First-principles data

Within r²SCAN, B_Zr in a-Zr41Si11N48 (site average) (remark: not checked against measurements; a learned potential made the glass; some hops differ from the host atom's; some hops don't start from their lowest state; sites were chosen for an easy hop of the host's atom) is found to have an Eb(solute–V_Zr), neighbouring pair, positive for attraction of 0.07 eV and a vacancy-assisted diffusion activation energy measured from the Zr self-diffusion value (difference of migration barriers, less the binding to the vacancy) of -0.98 eV.